Q: What does r²SCAN give for F(C) in 4H-SiC (4H polytype, charge -1, on the C site with 4 Si at 1.88 to 1.90 Å) (remark: such values missed their lab check)?
A: The C 1s initial-state CLS (binding-energy scale, perfect-crystal reference) of one atom at a distance of 3.3 Å from the defect centre is -0.37 eV, the initial-state C 1s core-level binding-energy shift relative to the perfect crystal, averaged over 2 atoms 5.1 Å from the defect center is -0.43 eV and the C 1s initial-state CLS (binding-energy scale, perfect-crystal reference) of one atom at a distance of 5.5 Å from the defect centre is -0.45 eV.

Task: estimate the r²SCAN result for C(i) in diamond (C) (charge -2) (remark: such values missed their lab check).
Answer: C 1s initial-state CLS (binding-energy scale, perfect-crystal reference) of one atom at a distance of 0.0 Å from the defect centre -3.96 eV, C 1s initial-state CLS (binding-energy scale, perfect-crystal reference) of one atom at a distance of 1.3 Å from the defect centre -6.58 eV, C 1s initial-state CLS (binding-energy scale, perfect-crystal reference) of one atom at a distance of 1.4 Å from the defect centre -2.21 eV, C 1s initial-state CLS (binding-energy scale, perfect-crystal reference) of one atom at a distance of 1.5 Å from the defect centre -2.19 eV, C 1s initial-state CLS (binding-energy scale, perfect-crystal reference) of one atom at a distance of 1.6 Å from the defect centre -2.29 eV and C 1s initial-state CLS (binding-energy scale, perfect-crystal reference) of one atom at a distance of 2.0 Å from the defect centre -2.85 eV